Task: estimate the r2SCAN + Kubo-Greenwood on PBEsol geometries result for amorphous Al3Ta (a-Al3Ta) (melt-quench model, fixed atomic positions) (remark: this method missed its lab check on glasses; a learned potential made the glass).
Answer: residual resistivity 174 μΩ cm

Task: estimate the ωB97M-V//r2SCAN+rVV10 result for Ta(NMe2)5 adsorbed on 4H-SiC(0001), with one H on each top Si atom (undissociated, 1.02 molecules/nm²) (remark: not checked against measurements).
Answer: adsorption energy (negative if bound) -0.85 eV

Task: estimate the transition-state theory on rev-vdW-DF2//r2SCAN+rVV10 result for the etch step *AuCl + *Cl → AuCl2(g) (the Au is an adatom, and takes Cl from the terrace) on Au(111) with 3.4 Cl per nm² on its terrace (1.16 nm² cell) (remark: not checked against measurements; the products lie above the transition state; the saddle may be that of another motion).
Answer: log10 of the rate constant of crossing the barrier in s⁻¹ (25 °C) 10.7, log10 of the rate constant of crossing the barrier in s⁻¹ (250 °C) 11.4 and log10 of the rate constant of crossing the barrier in s⁻¹ (600 °C) 11.8

Task: estimate the r2SCAN+rVV10 result for tetragonal (P42/nmc) Hf0.5Zr0.5O2 with Gd on 12.5% of the cation sites, Ge on 6.25% of the cation sites and compensating vacancies on 3.12% of the O sites (stress-free, one quasi-random Hf13Zr13Gd4Ge2O62 cell) (remark: the tetragonal cell is distorted, and is tetragonal only on average).
Answer: density 8.114 g/cm³ and effective polar phonon frequency 228 cm-1

Task: estimate the PBEsol on HSE06 geometries result for a substitutional selenium impurity at the oxygen site in low quartz (SiO2) (charge +1, spin 1/2, about C1 symmetry, nucleus: O with 2 Si at 1.62 Å, 2.88 Å from the atom with the most spin).
Answer: isotropic ¹⁷O hyperfine coupling a -11.0 MHz, axial ¹⁷O hyperfine coupling b (A∥ = a + 2b) -5.36 MHz, quadrupole coupling eQVzz/h of ¹⁷O -5.00 MHz and net spin on the atom (in its Voronoi cell) 0.036 electrons

Task: estimate the PBEsol on r2SCAN geometries result for Y_In at the (0001) I1 stacking fault in InN (P63mc) (in the q = 0 charge state) (remark: not checked against measurements).
Answer: segregation energy (on the site nearest the fault plane, negative if bound) 0.010 eV and segregation energy (on the lowest site near the fault, negative if bound) 0.002 eV

Q: What does hybrid DFT (HSE06) give for a Si atom (bonded to 1 H at 1.46 Å and 3 N at 1.67 to 1.82 Å; 3.6 Å into the amorphous Si3N4 from the interface) in a stack of Si3N4 film on the Si(111) substrate (remark: one small model of the interface)?
A: The intrinsic-atomic-orbital (IAO) charge of Si (ground state) is 1.27 e.

Task: estimate the ωB97M-V//ωB97X-D3(BJ) result for the gas-phase dissociation Mo(NtBu)(NMe2) → Mo(NtBu) + NMe2 (remark: not checked against measurements; a ground state's spin is unsure).
Answer: bond dissociation energy at 0 K 3.45 eV

Q: What does PBE0-D3(BJ)//ωB97X-D3(BJ) give for the gas-phase dissociative electron attachment e⁻ + Rh(C5Me5)(C2H4) → Rh(C2H4) + C5Me5⁻ (remark: not checked against measurements)?
A: The thermochemical threshold energy at 0 K is 1.93 eV.

Q: What does r2SCAN+rVV10 give for O atom adsorbed on the amorphous InGaZnO4 surface at 6.9 OH/nm² (surface coverage 0.86 /nm²) (remark: one small patch, and a learned potential made the glass; the surface is metastable, as it has a lower form; a bond of the surface opens)?
A: The shortest bond from adsorbate O to surface Ga is 1.87 Å and the shortest bond from adsorbate O to surface O is 1.49 Å.

Task: estimate the hybrid DFT (HSE06) result for Cr on Al's site in ScAl7N8 (Cm) (an ordered alloy, on the 2a site with 4 N neighbours at a mean 1.91 Å, with the pure elements as reservoirs) (remark: a hybrid suits this metal reservoir poorly; not checked against measurements).
Answer: formation energy with Fermi level in mid gap 2.77 eV, most stable charge with Fermi level in mid gap 0.00 e, formation energy with Fermi level at valence band top (charge +2) -0.17 eV, formation energy with Fermi level at valence band top (charge +1) 0.36 eV, formation energy with Fermi level at valence band top (charge 0) 2.77 eV and formation energy with Fermi level at valence band top (charge -1) 6.17 eV

Q: What does DD-r2SCAN give for a vacant hafnium site in HfO2 (Pca21) (N↑ − N↓ equivalent to 0 μB at q = 0 and 1 μB at q = -1) (remark: the same atoms are lower as another defect; a lower electronic state was found; the carrier changes its orbital on the way; one vibration describes it poorly; such barriers missed their lab check, and real ones can be far lower)?
A: The Marcus capture barrier (electron capture at charge 0) is 0.18 eV, the classical capture barrier from the configuration-coordinate curves (hole capture at charge -1) is 0.30 eV and the Marcus capture barrier (hole capture at charge -1) is 0.19 eV.

Q: What does transition-state theory on optB88-vdW//r2SCAN+rVV10 give for tricarbonyl(2,3-dimethylbutadiene)ruthenium adsorbed on a full inhibitor layer of pyridine (bound by pyridine → C5H4N* + ½ H2; 4.5 per nm²) on bare TiN(100) (1.78 nm² cell, gas at 10 Pa) (remark: not checked against measurements; its electronic state is in doubt; with estimated vibrations)?
A: The log10 of the equilibrium fractional coverage by the intact molecule, ignoring reactions (250 °C) is -9.0.

Task: estimate the r2SCAN+rVV10//rev-vdW-DF2 result for the reaction BHOH* → BOH* + H* on Mo(110) (remark: the same calculation in rev-vdW-DF2 missed its lab check).
Answer: activation barrier from the adsorbed reactant 0.11 eV

Q: What does DFT-PBEsol give for La,Al-codoped polar orthorhombic (Pca2_1) Hf0.5Zr0.5O2 with La on 3.12% and Al on 3.12% of the cation sites and compensating vacancies on 1.56% of the O sites (fully relaxed Hf15Zr15LaAlO63 supercell, one special quasi-random structure) (remark: not checked against measurements)?
A: The mean optical permittivity is 5.28.

Q: What does r2SCAN ΔSCF give for a substitutional ruthenium impurity at the gallium site in wurtzite GaN (charge +1, atom: N with 1 Ru at 1.95 Å and 3 Ga at 1.98 to 1.99 Å, 1.9 Å from the defect) (remark: such values missed their lab check)?
A: The core-level N 1s binding-energy shift (relative to the perfect crystal) is 0.82 eV, the initial-state part of the N 1s shift (relative to the perfect crystal) is 1.15 eV and the final-state (screening) part of the N 1s shift (relative to the perfect crystal) is -0.33 eV.

Q: What does ωB97M-V/SMD//B3LYP-D4 give for the first transition state in the aqueous cleavage of the Si-Si bond of SiH2(SiH3)-SiH3 (a cluster model of silicon) by HF2⁻ with NH4⁺ (3 further explicit waters, etchant at 1 mol/L, its parts already together, associative path; at this point: Si-F forms and 2 H transfers)?
A: The Si-Si Wiberg bond order (bond to the leaving group) is 0.87, the intrinsic atomic orbital charge on the central Si is 0.43 e, the intrinsic atomic orbital charge on the leaving Si is 0.23 e and the Si-F Wiberg bond order (forming bond) is 0.21.

Q: What does HSE06 on r2SCAN+rVV10 geometries give for the 180° domain wall on (010) in polar orthorhombic (Pca21) ZrO2 (with the tetragonal pattern reversed and the polar layers shifted by half a cell, strained across the polar axis by -3% along a and 0% along b) (remark: not checked against measurements)?
A: The wall energy is 321.2 mJ/m².

Task: estimate the optB86b-vdW result for a bilayer of α-In2Se3-type Ga2S3 (fourfold side down) on α-In2Se3-type Ga2S3 (fourfold side up) midway between AcBbA BaAcB and AcBbA CbBaC stacking (sites lettered from the bottom, anions in capitals) (remark: not checked against measurements; sensitive to the choice of valence shells).
Answer: energy relative to AcBbA BaAcB stacking 13.12 meV per unit cell and interlayer spacing between the facing atomic planes 3.244 Å

Task: estimate the harmonic transition-state theory on optB88-vdW//rev-vdW-DF2 result for the reaction Al(CH3)3Cl* + Rh(PF3)2* → Rh(CH3)(PF3)2* + Al(CH3)2Cl* on Rh(211) (remark: the same calculation in rev-vdW-DF2 missed its lab check on barriers; a pose with a barely broken bond is lower; only an estimate, as no saddle converged).
Answer: log10 of the forward rate constant in s⁻¹ (200 °C, per site at unit coverages) 0.7, log10 of the forward rate constant in s⁻¹ (300 °C, per site at unit coverages) 2.6 and log10 of the forward rate constant in s⁻¹ (400 °C, per site at unit coverages) 3.9

Q: What does DFT-PBEsol give for lattice diffusion of P in fcc Cu (remark: the same calculation in r2SCAN missed its lab check)?
A: The activation energy including any defect formation is 1.64 eV.

Task: estimate the rev-vdW-DF2 result for the reaction SiBr2CH3* → SiBrCH3* + Br* on Si-terminated C54-TiSi2(111).
Answer: Si-Br distance in the transition state (breaking bond) 3.09 Å, magnitude of the transition state's imaginary frequency (rigid slab) 24 cm-1, net Bader charge on the adsorbate in the transition state -0.63 e and zero-point correction to the forward barrier -0.01 eV

Task: estimate the DFT (r2SCAN) result for a Zn atom (neighbours O at 1.91, 1.95, 2.20 and 2.27 Å; nearest metal Zn at 3.15 Å; 2.1 Å from the defect) at an O vacancy (charge +1; the missing O was bonded to 4 Zn; nearest metals Zn at 1.7 Å, Zn at 2.1 Å, Zn at 2.1 Å, Zn at 2.6 Å and Zn at 3.2 Å) in amorphous Ga-Zn-O with Ga:Zn = 1:2 (remark: not checked against measurements; a learned potential made the glass; the isotropic part lacks core polarization; this form is never the stable one in HSE06).
Answer: isotropic ⁶⁷Zn hyperfine coupling 126 MHz, principal ⁶⁷Zn hyperfine value (smallest in size) 121 MHz, principal ⁶⁷Zn hyperfine value (middle in size) 122 MHz and principal ⁶⁷Zn hyperfine value (largest in size) 135 MHz

Task: estimate the RPBE on rescaled PBEsol geometries result for the (30-31) surface of Ru (P63/mmc) (unreconstructed, terrace ending in a close pair of planes, vicinal to (10-10), second lowest-energy edge termination in PBEsol, whose least coordinated atom is Ru with 6 neighbours) (remark: not checked against measurements).
Answer: work function 4.30 eV
Experiment gives Ru (hexagonal close packed, P63/mmc) a work function of 4.71 eV.

Task: estimate the PBE0-D3(BJ) result for gaseous Pt(iPrCp)2.
Answer: shortest Pt-C distance (centre to ligand) 2.098 Å, longest Pt-C distance (centre to ligand) 2.795 Å, intrinsic atomic orbital charge on the central Pt 0.62 e and Bader charge on the central Pt 0.28 e

Task: estimate the r2SCAN-D4//PBE0-D3(BJ) result for the gas-phase reaction TaCl4(NEt2) → TaCl4(NHEt) + C2H4 (remark: not checked against measurements).
Answer: reaction enthalpy at 298 K 85.5 kJ/mol

Task: estimate the ωB97M-V//ωB97X-D3(BJ) result for gaseous RhH(PF3)3 (name: hydridotris(trifluorophosphine)rhodium) (remark: not checked against measurements).
Answer: vertical ionization energy 8.84 eV, adiabatic ionization energy 8.31 eV, vertical electron affinity 0.98 eV, adiabatic electron affinity 1.94 eV and anion vertical detachment energy 3.04 eV

Q: What does r2SCAN+rVV10 give for the reaction SiH2Cl2(g) → SiH2Cl* + Cl* (dissociative adsorption; the two halves go to facing atoms of two dimer rows) at whichever two nearby dimer atoms give the lowest path (bare Ge and bare Ge) on clean Si(001)-2×1, with its top layer of Ge (2.36 nm² cell)?
A: The length of the new Si-Ge bond in the product is 2.38 Å and the length of the new Cl-Ge bond in the product is 2.23 Å.

Q: What does PBEsol on HSE06 geometries give for yttrium on a lattice site in diamond cubic Si (charge 0, spin 1/2, about C1 symmetry, nucleus: Si with 4 Si at 2.35 to 2.36 Å, 5.32 Å from the atom with the most spin) (remark: sensitive to the k-mesh; the isotropic part lacks core polarization)?
A: The isotropic ²⁹Si hyperfine coupling a is -20.3 MHz and the axial ²⁹Si hyperfine coupling b (A∥ = a + 2b) is -1.85 MHz.

Task: estimate the HSE06 on r2SCAN+rVV10 geometries result for a 4-layer stack of H-MoTe2 in AbA BcB AbA BaB stacking (sites lettered from the bottom, anions in capitals) (remark: not checked against measurements).
Answer: share of the conduction band minimum on layer 1 from the bottom 9 %, share of the conduction band minimum on layer 2 from the bottom 22 %, share of the conduction band minimum on layer 3 from the bottom 44 % and share of the conduction band minimum on layer 4 from the bottom 24 %

Q: What does DFT (r2SCAN) give for a Ga atom (bonded to 4 O at 1.81 to 1.91 Å) (the higher in coupling of 2 such) in non-crystalline In–Ga–Zn oxide with [In]:[Ga]:[Zn] = 1:3:2 (melt-quench model no. 5, without defects) (remark: such values missed their lab check; a learned potential made the glass; the sign means little, as η is near 1)?
A: The quadrupole coupling C_Q of ⁷¹Ga is 12.8 MHz and the field-gradient asymmetry η is 0.90.

Task: estimate the LAK on r2SCAN geometries result for an O atom (bonded to 1 In, 1 Ga and 1 Zn; 2.72 Å from the defect) at interstitial H (charge -1; as H on metal; nearest metals Zn at 1.6 Å, Zn at 1.7 Å, Ga at 3.1 Å, In at 3.3 Å and In at 3.3 Å) in non-crystalline In–Ga–Zn oxide with [In]:[Ga]:[Zn] = 3:1:2 (remark: such values missed their lab check; a learned potential made the glass; usually not the lowest form at this charge).
Answer: quadrupole coupling C_Q of ¹⁷O -4.37 MHz